Simulation summary

crystal	space group	system	method	ΔE_sub [eV]
InAl2BP4	R3m	Ga substituting for Al (site 1 of 2), 1 in 8	DFT-r2SCAN	0.48
Pt₅SnSb	#123	substitutional cadmium impurity at the antimony site, on 1 of 4 sublattice sites	DFT-PBEsol	0.42
Ti2VMoC4	R3m	Mn substituting for V, 1 in 4	r2SCAN+rVV10	1.36
Zr₅Ge₃	#193	substitutional hafnium impurity at the zirconium site (15-fold site), on 1 of 20 sublattice sites	DFT-r2SCAN	0.26